Simulation summary

Compound & System & Method & Remark & Result \\
\hline
isolated Ru⁰–Tl⁰ atom pair & lowest state found, V(r)/(Z_1Z_2e²/4πε_0r) & scalar-relativistic r²SCAN & not checked against measurements; lacks spin-orbit coupling, which matters here & V(r)/[Z₁Z₂e²/(4πε₀r)] at a separation of 1.1 Å 0.00400; V(r)/[Z₁Z₂e²/(4πε₀r)] at a separation of 1.2 Å 0.00286; V(r)/[Z₁Z₂e²/(4πε₀r)] at a separation of 1.3 Å 0.00204; V(r)/[Z₁Z₂e²/(4πε₀r)] at a separation of 1.4 Å 0.00144; V(r)/[Z₁Z₂e²/(4πε₀r)] at a separation of 1.5 Å 0.00101; V(r)/[Z₁Z₂e²/(4πε₀r)] at a separation of 1.6 Å 0.000698 \\
reaction MoH2Cp2* → MoH2(cyclo[CCHCHCHCH])(Cp)* + H* on Mo(110) precovered with 4.6 NH per nm² & surface cell area 1.75 nm² & harmonic transition-state theory on optB88-vdW//rev-vdW-DF2 & the same calculation in rev-vdW-DF2 missed its lab check on clean surfaces' barriers; may be too fast, as any rise to the separated fragments isn't counted & log₁₀ of the forward rate constant k$_f$ (s⁻¹) at 200 °C 2.1; log₁₀ of the forward rate constant k$_f$ (s⁻¹) at 300 °C 4.1; log₁₀ of the forward rate constant k$_f$ (s⁻¹) at 400 °C 5.5; log10 of the reactive sticking coefficient at 300 °C, neglecting site blocking by the layer 0.0 \\
clean Si(001)-(2×1) with a subsurface P atom under the reaction site & reaction AsH3(g) → AsH2* + H* (dissociative adsorption) at the two atoms of one dimer (bare Si and bare Si), 2.36 nm² surface cell & rev-vdW-DF2//r²SCAN+rVV10 & not checked against measurements; the adsorbed state is at another site & reactant adsorption energy (negative if bound) -0.84 eV \\
bare AlN(10-10) & band of the symmetric C-H stretch of CH3 bonded to Si (2 modes per cell) at the reacting site after the step SiMe3(NMe2) → SiMe3* + NMe2*, cell area 0.9 nm² & rev-vdW-DF2 & the product may have lower forms & average length of the stretching bonds 1.103 Å \\
amorphous HfSiO4 & one Kr atom, at one cell's lowest site, centred 2.59 Å from the nearest atom of the undisturbed glass, closest contact Kr to O 2.82 Å & rev-vdW-DF2 on r²SCAN+rVV10 geometries & not checked against measurements; a learned potential made the glass & insertion energy (from the gas phase, negative when bound) 0.33 eV \\
gaseous Hf(OMe)⁺ & singlet, cation of: methoxohafnium & ωB97M-V//ωB97X-D3(BJ) & - & S–T gap E$_{triplet}$ − E$_{singlet}$ (without ZPVE) 0.63 eV \\
a-In-Ga-Zn-O (In:Ga:Zn = 2:2:1) containing an H_i defect & sample mean & HISS & a learned potential made the glass; not checked against measurements; some of its traps are shallow in r2SCAN, and may ionise in a larger cell & CTL (+1/-1) depth from the CBM, most stable site at each charge -0.25 eV \\
a-HfO$_2$ (6.7 OH/nm²) & reaction O-[C8H11O2Si]* + Hf(NMe2)4 → O-Hf(NMe2)3* + [C8H11O2Si]NMe2* (Hf(NMe2)4 = tetrakis(dimethylamido)hafnium) at a full inhibitor layer of trimethoxy(phenyl)silane (bound by SiPh(OMe)3 + H* → SiC8H11O2* + CH4O; 2.5 per nm²), 1.19 nm² supercell & optB88-vdW//r²SCAN+rVV10 & not checked against measurements; from a constrained structure, not a true saddle; one patch of a glass that a learned potential made & transition-state energy relative to the separated reactants 3.42 eV; surface reaction barrier starting from the adsorbed state 4.52 eV \\
second transition state in the aqueous cleavage of the Si-C bond of Si(OH)3-CH=CH2 (a cluster model of a low-k film, as made or after a plasma) by HF & 3 further explicit waters, etchant at 1 mol/L, associative path; at this point: Si-C breaks and H transfer & B3LYP-D4/C-PCM & - & r(Si–C_leaving) 2.130 Å; magnitude of the imaginary vibrational frequency 1176 cm^-1 \\
CH$_3$N(CH$_2$)NH$_2$ on the (111) surface of iridium & - & rev-vdW-DF2 & this method missed its lab check & formation energy (gas-phase references: CH$_4$, NH$_3$, H$_2$) 1.62 eV \\
Cl-covered Si(001)-2×1 & reaction SiCl2(g) + Cl* → SiCl3* (insertion in a surface bond) at a surface Ge atom next to Si, 2.36 nm² cell & r²SCAN+rVV10 & - & R(Si-Ge) in the transition-state geometry, new bond 2.90 Å; R(Si-Cl) in the transition-state geometry, new bond 2.43 Å; d(Ge–Cl) at the TS (bond cleaved) 2.35 Å; lower bound on the imaginary mode frequency at the first-order saddle point 106 cm^-1 \\
w-Al$_{0.67}$Sc$_{0.33}$N(0001) capacitor (Pt(111) electrodes, shorted, V = 0) & single-domain film of 6 cation layers, minority cations ordered in zigzag chains, sharp interfaces, fcc Pt electrodes strained to the film lattice & PBEsol on r²SCAN+rVV10 geometries & the same calculation in r2SCAN+rVV10 missed its lab check; the film is so thin that its interfaces distort its middle; includes any change in the interface's bonding & n-type Schottky barrier for P away from the electrode relative to P toward it -0.20 eV \\